RbKCs₂Te₂ in P4̄m2 was studied in MACE-MPA-0 (machine-learned potential), where its alloy formation enthalpy from the F4̄3m parent compounds CsRbTe and CsKTe equals 0.073 meV per atom.